Calculated properties

## hafnon (HfSiO4), hafnium-site vacancy, net spin 0 μB at charge -2 and 1 μB at charge -3
DD-r2SCAN results
remark: a lower electronic state was found; one charge is never the lowest (negative U); one vibration describes it poorly; such barriers missed their lab check, and real ones can be far lower
nonradiative electron capture barrier in the Marcus approximation, charge state -2 before capture: 0.18 eV
classical hole capture barrier at charge -3 from the configuration coordinate diagram: 0.06 eV
non-radiative hole-capture barrier by Marcus theory, starting from charge state -3: 0.12 eV

## β-Si3N4 [P6_3/m, #176], nitrogen–silicon divacancy, on the N site with 3 Si neighbours at a mean 1.73 Å, net spin 1 μB at charge 0 and 0 μB at charge -1, in a metastable form at charge -1
r2SCAN results
remark: such barriers missed their lab check, and real ones can be far lower
non-radiative hole-capture barrier by Marcus theory, starting from charge state -1: 0.12 eV

## β-Ga2O3 [C2/m], Mn on Ga's site, on the Ga site with 6 O neighbours at a mean 2.00 Å, net spin 4 μB at charge 0 and 5 μB at charge -1
DD-r2SCAN results
remark: the host also self-traps holes; such barriers missed their lab check, and real ones can be far lower
non-radiative hole-capture barrier by Marcus theory, starting from charge state -1: 0.92 eV

## monoclinic HfO2, sodium-for-hafnium substitution, net spin 1 μB at charge -2 and 0 μB at charge -3
r2SCAN results
remark: one charge is never the lowest (negative U); from an extrapolated curve; such barriers missed their lab check, and real ones can be far lower
nonradiative electron capture barrier in the Marcus approximation, charge state -2 before capture: 1.53 eV

## 4H-SiC [P6_3mc, #186], titanium-for-silicon substitution neighboring a carbon-site vacancy, on the hexagonal site of C and the quasi-cubic site of Si, net spin 1 μB at charge +1 and 0 μB at charge 0
HSE06 results
remark: the spin is unsure; such barriers missed their lab check, and real ones can be far lower
nonradiative electron capture barrier in the Marcus approximation, charge state +1 before capture: 0.98 eV
classical hole capture barrier at charge 0 from the configuration coordinate diagram: 0.47 eV
non-radiative hole-capture barrier by Marcus theory, starting from charge state 0: 0.43 eV

## zinc-blende SiGe [F-43m], B on Si's site next to a vacancy of Ge, an ordered alloy, net spin 0 μB at charge -1 and 1 μB at charge -2
HISS results
remark: the same atoms are lower as another defect; the spin is unsure; a lower electronic state was found; the pair isn't bound at some charges; other motions may carry the capture; such barriers missed their lab check, and real ones can be far lower
non-radiative hole-capture barrier by Marcus theory, starting from charge state -2: 0.90 eV

## InGaZnO4 [P2/m, #10], nitrogen interstitial defect, with its cations ordered, net spin 0 μB at charge +5 and 1 μB at charge +4
HSE06 results
remark: a lower electronic state was found; one charge is never the lowest (negative U); an unsure charge correction; the carrier changes its orbital on the way; such barriers missed their lab check, and real ones can be far lower
nonradiative electron capture barrier in the Marcus approximation, charge state +5 before capture: 0.18 eV
classical hole capture barrier at charge +4 from the configuration coordinate diagram: 0.35 eV
non-radiative hole-capture barrier by Marcus theory, starting from charge state +4: 0.29 eV

## quartz (SiO2) [P3_221, #154], gallium-for-silicon substitution, net spin 1 μB at charge 0 and 0 μB at charge -1
DD-r2SCAN results
remark: such barriers missed their lab check, and real ones can be far lower
non-radiative hole-capture barrier by Marcus theory, starting from charge state -1: 0.29 eV